| compound | symmetry | case | functional | remark | result |
|---|---|---|---|---|---|
| MgZn2O3 | Cc | - | r²SCAN | - | E_f -2.03 eV per atom |
| cubic ZrCo4Au | F-43m | point defect v_{Au} (q = 0), 24-atom simulation cell | HSE | doubtful | net μ_spin per cell 27.62 μ_B |